Calculated properties

Q: What does DFT (LDA) give for TaVS5 (space group Pmm2) (at 9 GPa)?
A: The net spin moment is 0.00 μ_B/atom.

Task: estimate the DFT (PBEsol) result for Co2GaSn (space group P4/mmm) (at 3 GPa).
Answer: net spin moment 0.34 μ_B/atom

Q: What does DFT (r2SCAN) give for cubic FeCoNi2 (space group Fm-3m, no. 225)?
A: The net spin moment is 1.57 μ_B/atom.

Task: estimate the DFT (r2SCAN) result for hexagonal Ni2InAlO5 (space group P63/mmc, no. 194).
Answer: net spin moment 0.00 μ_B/atom

Task: estimate the DFT (r2SCAN) result for VSeO4 (space group P21/c).
Answer: net spin moment 0.17 μ_B/atom

Task: estimate the AM05 result for La2CrO4 (space group I4/mmm).
Answer: net spin moment 0.35 μ_B/atom

Q: What does DFT (PBEsol) give for hexagonal TaMnFe4 (space group P63mc, no. 186)?
A: The net spin moment is 1.29 μ_B/atom.

Task: estimate the DFT (r2SCAN) result for orthorhombic Fe2SnBi3O8 (space group Ama2, no. 40).
Answer: net spin moment 0.03 μ_B/atom

Q: What does DFT (PBE) give for tetragonal Co8NiB2Si4 (space group I-42m, no. 121)?
A: The net spin moment is 0.11 μ_B/atom.

Q: What does DFT (PBE) give for Ni3Fe (space group R-3m)?
A: The net spin moment is 1.10 μ_B/atom.
In experiments on Ni3Fe (Cu3Au type, Pm-3m), the saturation moment per atom is 1.2 μB (0 K, ordered state).

Task: estimate the DFT (PBE) result for W2MnB2 (space group Pbam).
Answer: net spin moment 0.00 μ_B/atom

Task: estimate the DFT (PBEsol) result for tetragonal CoNi3 (space group I4/mmm, no. 139) ([001] axis strained uniaxially by +3%).
Answer: net spin moment 0.89 μ_B/atom
In experiments on unstrained Co0.25Ni0.75 (alloy, fcc, Fm-3m), the saturation moment per atom is 0.876 μB (298 K).

Task: estimate the DFT (PBEsol) result for Fe2Co2PdNi3 (space group Pmm2).
Answer: net spin moment 1.38 μ_B/atom

Task: estimate the PBE+U result for rhombohedral Sr3GdRhO6 (space group R-3c, no. 167).
Answer: net spin moment 0.64 μ_B/atom

Q: What does DFT (PBEsol) give for monoclinic NiAlF5 (space group C2/m, no. 12) (+1.6% biaxial strain in (001), no Poisson relaxation)?
A: The net spin moment is 0.00 μ_B/atom.

Q: What does PBE+U give for orthorhombic MnAlF5 (space group Cmcm, no. 63)?
A: The net spin moment is 0.00 μ_B/atom.

Q: What does DFT (PBEsol) give for orthorhombic RuPtPdNi (space group Pmmm, no. 47) (cell parameters taken from FePtPdNi)?
A: The net spin moment is 0.00 μ_B/atom.

Task: estimate the TPSS result for orthorhombic Ti3VO8 (space group Cmmm, no. 65).
Answer: net spin moment 0.08 μ_B/atom

Q: What does DFT (PBE) give for tetragonal PMnO3 (space group P4mm, no. 99) (remark: not the ground state)?
A: The net spin moment is 0.00 μ_B/atom.

Task: estimate the DFT (LDA) result for monoclinic Fe6ZnSi (space group P2/m, no. 10).
Answer: net spin moment 1.65 μ_B/atom

Q: What does RPBE give for cubic CoCuCr4O8 (space group F-43m, no. 216) (remark: not the ground state)?
A: The net spin moment is 1.00 μ_B/atom.

Task: estimate the DFT (PBEsol) result for VO2 (space group I4/mmm) (spins ferromagnetic).
Answer: net spin moment 0.32 μ_B/atom

Task: estimate the DFT (PBE) result for beta-AlNi (cell parameters taken from AlCu).
Answer: net spin moment 0.00 μ_B/atom

Task: estimate the PBE+U result for hexagonal Hg4CrGaO7 (space group P63/mmc, no. 194).
Answer: net spin moment 0.23 μ_B/atom